Computed values

SrPrMn2As2N (space group I4mm, tetragonal) | r2SCAN | ρ_calc: 5.70 g/cm^3 | energy relative to competing phases: 94 meV atom⁻¹ | total density of states (TDOS) at E_F: 0.17 per eV per atom
V4MoS4 (space group I4/m, tetragonal) | r2SCAN | ΔE_f: -0.94 eV/atom
CuAl2PN4 (213) (space group I-42m, tetragonal) | r2SCAN (remark: may be polar) | surface energy γ: 2.51 J m-2
InPaO4 (space group Pbcn, orthorhombic) | r2SCAN | ΔE_f: -2.97 eV/atom
MgPtGa (space group P6_3/mmc, hexagonal) | a learned potential, on a structure that the potential relaxed and DFT didn't | equilibrium volume V_0 from ML force field relaxation only (no DFT relaxation): 15.93 Å^3/atom | formation energy from a machine-learning potential on its own relaxed structure without DFT relaxation: -0.672 eV/atom | MLIP energy above competing phases (MLIP-relaxed structure, no DFT relaxation): 50 meV atom⁻¹
Sc4Ni2In3Si (space group I4/mmm, tetragonal) | r2SCAN | volume per atom: 20.1 Å^3/atom
Rb5ZnGeBr3 (space group Cmcm, orthorhombic) | r2SCAN | calculated band gap: 0.66 eV
Y3TiPd4Sb4 (space group P-43m) | r2SCAN | shear elastic modulus: 45 GPa | modulus of elasticity: 117 GPa